{"compound": "ZrTiSi", "space_group": "Fmmm", "method": "DFT-r2SCAN", "magnetic moment per atom [μB per atom]": 0.00}
{"compound": "hexagonal RhTe(10-10) grown on cubic BAs(110)", "method": "r²SCAN+rVV10", "remark": "this method failed a lab check: work of separation", "ideal work of separation [J/m^2]": 1.12}